First-principles data

formula & case & functional & remark & result \\
\hline
clean (0001) face of Al$_{2}$O$_{3}$ in the alpha phase & surface O atom (bonded to 2 Al, and to W of the adsorbate; 0.3 Å above the adsorbate-free surface's top heavy atom) beside reacted WF6 (split into F4W (on Al and O) and 2 × F (on Al)), 0.73 nm⁻² coverage & PBEsol ΔSCF on r²SCAN+rVV10 geometries & its lab check passed, but had no case like this; other products may be lower; less sure, as electrons probably drifted into a level that the hole pulls down & binding energy E$_{b}$ of the oxygen 1s level with respect to the vacuum level of the surface without adsorbates (calibrated to one measured line) 537.14 eV; binding energy offset of the oxygen 1s photoemission peak from the substrate's own peak 1.67 eV \\
hydroxylated α-cristobalite SiO$_{2}$(101) (single silanols, 4.9 OH/nm²) & surface O atom (bonded to Si, and to Hf of the adsorbate; 0.3 Å below the adsorbate-free surface's top heavy atom) beside the adsorbed product of the step O-Hf(NEtMe)3* + MeNH2 → O-Hf(NHMe)(NEtMe)2* + HNEtMe (earlier: Hf(NEtMe)4 binds at O-H and loses NEtMe as HNEtMe), 0.61 nm⁻² coverage & PBEsol ΔSCF on r²SCAN+rVV10 geometries & its lab check passed, but had no case like this; the product may have lower forms & binding energy E$_{b}$ of the oxygen 1s level with respect to the vacuum level of the surface without adsorbates (calibrated to one measured line) 536.37 eV; binding energy offset of the oxygen 1s photoemission peak from the substrate's own peak -1.57 eV \\
hydroxylated monoclinic HfO2(-111), with 2.3 terminal OH, 2.3 bridging OH and 2.3 H2O per nm² & surface O atom (bonded to 2 H and Hf; donating an H bond to O; level with the surface's top heavy atom; one of 3 alike) & HSE06 ΔSCF on r²SCAN+rVV10 geometries & its lab check passed, but had no case like this & O 1s CEBE (vs. vacuum, calibrated to one measured line) 537.99 eV; binding energy offset of the oxygen 1s photoemission peak from the substrate's own peak 3.27 eV \\